Calculated properties

formula, symmetry, system, theory, remark, result
2H-aluminum nitride, -, "W_Al defect, charge state +1, 2 unpaired electrons, free-carrier scattering neglected, defect concentration 1 × 10²⁰ cm⁻³", PBEsol (partly with r2SCAN force constants) + T-matrix and Boltzmann transport, the same calculation in r2SCAN missed its lab check on dopants that give free carriers; leaves out scattering by the defect's spin or reorientation, mean phonon-defect scattering rate τ⁻¹ at 2 THz from the mass perturbation VM alone 9.1 ns⁻¹; mean phonon-defect scattering rate τ⁻¹ at 3 THz from the mass perturbation VM alone 190 ns⁻¹; mean phonon-defect scattering rate τ⁻¹ at 4 THz from the mass perturbation VM alone 420 ns⁻¹; mean phonon-defect scattering rate τ⁻¹ at 6 THz from the mass perturbation VM alone 72 ns⁻¹; mean phonon-defect scattering rate τ⁻¹ at 8 THz from the mass perturbation VM alone 65 ns⁻¹; mean phonon-defect scattering rate τ⁻¹ at 12 THz from the mass perturbation VM alone 72 ns⁻¹
baddeleyite-type hafnium oxide, -, "Nb_Hf defect, [defect] = 1×10²⁰ cm⁻³, q = +1, ignoring scattering from mobile carriers", PBEsol (partly with r2SCAN force constants) + T-matrix and Boltzmann transport, the same calculation in r2SCAN missed its lab check on dopants that give free carriers; the host's anharmonic force constants fit less well than usual, mean phonon-defect scattering rate τ⁻¹ at 1.5 THz from the mass perturbation VM alone 0.28 ns⁻¹; mean phonon-defect scattering rate τ⁻¹ at 2 THz from the mass perturbation VM alone 0.92 ns⁻¹; mean phonon-defect scattering rate τ⁻¹ at 3 THz from the mass perturbation VM alone 6.1 ns⁻¹; mean phonon-defect scattering rate τ⁻¹ at 4 THz from the mass perturbation VM alone 25 ns⁻¹; mean phonon-defect scattering rate τ⁻¹ at 6 THz from the mass perturbation VM alone 39 ns⁻¹; mean phonon-defect scattering rate τ⁻¹ at 8 THz from the mass perturbation VM alone 47 ns⁻¹
zinc-blende GeSi, F-43m, "O_Ge defect, ordered structural model, 1×10²⁰ neutral defects per cm³, oxygen displaced from the lattice site on relaxation, like an interstitial with an adjacent vacancy", HSE06 (partly with r2SCAN force constants) + T-matrix and Boltzmann transport, "the same calculation in r2SCAN missed its lab check; from a small supercell, whose images affect the defect strongly; the real, disordered material conducts heat much less well", mean phonon-defect scattering rate τ⁻¹ at 0.5 THz from the mass perturbation VM alone 0.0056 ns⁻¹; mean phonon-defect scattering rate τ⁻¹ at 1 THz from the mass perturbation VM alone 0.089 ns⁻¹; mean phonon-defect scattering rate τ⁻¹ at 1.5 THz from the mass perturbation VM alone 0.46 ns⁻¹; mean phonon-defect scattering rate τ⁻¹ at 2 THz from the mass perturbation VM alone 1.5 ns⁻¹; mean phonon-defect scattering rate τ⁻¹ at 3 THz from the mass perturbation VM alone 13 ns⁻¹; mean phonon-defect scattering rate τ⁻¹ at 4 THz from the mass perturbation VM alone 53 ns⁻¹
wurtzite GaN, P63mc, "Nb on Ga's site, charge +2, no free-carrier scattering, 1e20 defects/cm³", PBEsol (partly with r2SCAN force constants) + T-matrix and Boltzmann transport, "the same calculation in r2SCAN missed its lab check on dopants that give free carriers; from a small supercell, whose images affect the defect strongly", mean phonon-defect scattering rate τ⁻¹ at 1 THz from the mass perturbation VM alone 0.0056 ns⁻¹; mean phonon-defect scattering rate τ⁻¹ at 1.5 THz from the mass perturbation VM alone 0.031 ns⁻¹; mean phonon-defect scattering rate τ⁻¹ at 2 THz from the mass perturbation VM alone 0.11 ns⁻¹; mean phonon-defect scattering rate τ⁻¹ at 3 THz from the mass perturbation VM alone 0.86 ns⁻¹; mean phonon-defect scattering rate τ⁻¹ at 4 THz from the mass perturbation VM alone 7.2 ns⁻¹; mean phonon-defect scattering rate τ⁻¹ at 6 THz from the mass perturbation VM alone 8.4 ns⁻¹